Calculated properties

DFT-PBEsol run on MoNi3 (P63/mmc, no. 194) finished: electronic DOS in a window of about ±0.4 eV centered on the Fermi energy = 1.071 states/eV per atom
MS-B86bl run on TaNbAu2 (Cmm2, no. 35), (010)-oriented surface, 8.4 Å thin film finished: electronic DOS in a window of about ±0.2 eV centered on the Fermi energy = 0.757 states/eV per atom
DFT (r2SCAN) run on PtZn8 (I4/mmm, no. 139) finished: electronic DOS in a window of about ±0.4 eV centered on the Fermi energy = 0.245 states/eV per atom
DFT (r2SCAN) run on Ti3Nb2C2N3 (I4/mmm, no. 139) finished: cell parameter a = 3.073 angstrom, c lattice constant = 21.75 angstrom, mass per unit volume = 6.394 g cm⁻³, mean NN distance = 2.149 angstrom, closest atom–atom distance = 2.126 angstrom